First-principles data

compound & space group & functional & bulk modulus [GPa] \\
\hline
triclinic nickel metavanadate & P$\bar{1}$ & r2SCAN meta-GGA & 113 \\